| compound | symmetry | case | method | remark | result |
|---|---|---|---|---|---|
| SnGaIr<sub>2</sub> | P-6m2, No. 187 | - | DFT-PBE | - | formation energy per atom -0.18 eV/atom |
| TbFe4C4 | P4_2/nmc, No. 137 | - | DFT-PBE | 4f levels left out | computed band gap on the k-point mesh, which may exceed the true gap (0 if below 0.1 eV) 0.00 eV |
| CuMgCl<sub>4</sub> | - | sheet | PBE+D3 | - | total magnetic moment per atom 0.17 μB per atom |
| Ge<sub>9</sub>Si<sub>7</sub> | Pm, No. 6 | -2.4% (100) biaxial strain | DFT-PBEsol | - | atomic volume 20.9 Å³/atom |